* (101) surface of α-cristobalite SiO<sub>2</sub> with a single-silanol density of 4.9 nm⁻², C atom (in C3H7Cl2Si; bonded to 3 H and C) of the adsorbed product of the step O-H* + Si(nPr)Cl3 → O-Si(nPr)Cl2* + HCl, coverage 0.61 per nm²: r²SCAN+rVV10 (remark: the product may have lower forms) r(C-H) 1.09 Å, d(C–C) 1.52 Å, height h above the top non-H atom of the adsorbate-free slab 2.0 Å